Task: estimate the PBEsol result for a neutral Ti-site vacancy (site 2 of 2) in orthorhombic Ti3VO8 (Immm, orthorhombic) (36-atom host supercell).
Answer: mean radial displacement of the defect's first coordination shell (positive outward) 0.148 Å and max. displacement of host atoms 0.226 Å

Task: estimate the r2SCAN result for a neutral Pd vacancy in Ti6PdIn (Pm-3) (32-atom cell).
Answer: mean radial displacement of the defect's first coordination shell (positive outward) 0.064 Å and max. displacement of host atoms 0.068 Å

Q: What does r2SCAN give for a neutral Al-on-Ir antisite in tetragonal Ti2IrNiCu2Al2 (P-4m2, tetragonal) (32-atom host supercell)?
A: The mean radial displacement of the defect's first coordination shell (positive outward) is 0.062 Å and the max. displacement of host atoms is 0.072 Å.

Task: estimate the r2SCAN result for a neutral Te-on-I antisite in tetragonal Rb2TeBr4I2 (I4/m, tetragonal) (36-atom host supercell).
Answer: mean radial displacement of the defect's first coordination shell (positive outward) -0.178 Å and max. displacement of host atoms 0.178 Å

Task: estimate the PBEsol result for a neutral Ce vacancy in CeRh3B2 (P6/mmm) (36-atom cell).
Answer: mean radial displacement of the defect's first coordination shell (positive outward) -0.021 Å and max. displacement of host atoms 0.342 Å

Q: What does r2SCAN give for a neutral O-site vacancy (site 1 of 3) in monoclinic Sr2CuP2O8 (C2/m, monoclinic) (26-atom host supercell) (remark: not the ground state)?
A: The mean radial displacement of the defect's first coordination shell (positive outward) is -0.133 Å and the max. displacement of host atoms is 0.133 Å.

Q: What does r2SCAN give for a neutral Hf-on-Co antisite (site 2 of 3) in trigonal Hf3FeCo2 (P-3m1, trigonal) (36-atom host supercell)?
A: The mean radial displacement of the defect's first coordination shell (positive outward) is 0.097 Å and the max. displacement of host atoms is 0.101 Å.

Task: estimate the r2SCAN result for a neutral Te-on-Zn antisite (site 2 of 3) in Cd4Zn3S5Te2 (R3m) (42-atom cell).
Answer: mean radial displacement of the defect's first coordination shell (positive outward) 0.347 Å and max. displacement of host atoms 0.500 Å

Task: estimate the r2SCAN result for a neutral Ni vacancy (site 2 of 2) in Ti6Ni7Al16 (Fm-3m) (29-atom cell).
Answer: mean radial displacement of the defect's first coordination shell (positive outward) -0.024 Å and max. displacement of host atoms 0.094 Å

Q: What does r2SCAN give for a neutral Li vacancy (6-fold site) in Li2SiTeO6 (R3) (70-atom cell)?
A: The mean radial displacement of the defect's first coordination shell (positive outward) is 0.053 Å and the max. displacement of host atoms is 0.161 Å.

Task: estimate the r2SCAN result for a neutral O vacancy (site 3 of 3) in MgY2HfO6 (P21/c) (40-atom cell).
Answer: mean radial displacement of the defect's first coordination shell (positive outward) 0.018 Å and max. displacement of host atoms 0.070 Å

Task: estimate the PBEsol result for a neutral Al-site vacancy in cubic BaAgAlH6 (F-43m, cubic) (36-atom host supercell).
Answer: mean radial displacement of the defect's first coordination shell (positive outward) 0.336 Å and max. displacement of host atoms 0.336 Å

Task: estimate the r2SCAN result for a neutral Te-site vacancy (next to 4 Cd) in monoclinic Cd4HgSeTe4 (Cm, monoclinic) (30-atom host supercell).
Answer: mean radial displacement of the defect's first coordination shell (positive outward) -0.359 Å and max. displacement of host atoms 0.848 Å

Task: estimate the r2SCAN result for a neutral Sr-site vacancy in tetragonal Sr2IrPt3Al4 (P-4m2, tetragonal) (30-atom host supercell).
Answer: mean radial displacement of the defect's first coordination shell (positive outward) -0.036 Å and max. displacement of host atoms 0.090 Å

Task: estimate the r2SCAN result for a neutral P-site vacancy (site 4 of 7) in rhombohedral Al6BP7 (R3m, rhombohedral) (56-atom host supercell).
Answer: mean radial displacement of the defect's first coordination shell (positive outward) -0.199 Å and max. displacement of host atoms 0.384 Å

Q: What does r2SCAN give for a neutral As-on-Ga antisite (site 2 of 6) in trigonal ordered Ga0.75Al0.25As (P3m1, trigonal) (48-atom host supercell)?
A: The mean radial displacement of the defect's first coordination shell (positive outward) is 0.145 Å and the max. displacement of host atoms is 0.167 Å.